[HSE12] Sc3SiTe2 [C2/m], (010) surface, 12.0 Å film: near-Fermi-level density of states (DOS, window half-width ≈ 0.2 eV) = 0.426 states/eV per atom